Calculated properties

Boltzmann equation in r2SCAN gives AgZn3InS5 (P1) a fractional contribution of intermode tunnelling to κ<sub>ph</sub> at T = 300 K from the phonon Boltzmann equation in r2SCAN of 3.92 %, a κ<sub>L</sub> anisotropy (max/min) at 300 K from the r²SCAN phonon BTE of 1.19, a minimum principal component of κ<sub>ph</sub>(300 K) from the BTE at the r²SCAN level of 3.62 W/(m·K), an average frequency-normalised phonon linewidth at 300 K (Boltzmann transport, r2SCAN) of 1.81 % and an orientation-averaged phonon thermal conductivity at 300 K from r²SCAN Boltzmann transport calculations of 3.89 W/(m·K).
Boltzmann equation in r2SCAN predicts that CaSnO3 (Pnma) has a fractional contribution of intermode tunnelling to κ<sub>ph</sub> at T = 300 K from the phonon Boltzmann equation in r2SCAN of 7.82 %, a κ<sub>L</sub> anisotropy (max/min) at 300 K from the r²SCAN phonon BTE of 1.06, a minimum principal component of κ<sub>ph</sub>(300 K) from the BTE at the r²SCAN level of 6.67 W/(m·K), an average frequency-normalised phonon linewidth at 300 K (Boltzmann transport, r2SCAN) of 1.95 % and an isotropic average of the lattice thermal conductivity at 300 K at the r2SCAN level of 6.88 W/(m·K). As measured, it has a thermal conductivity of 0.03 W/(cm K) (337.4 K, specimen density 5.08 g/cm3, 0.57% water absorption, second run).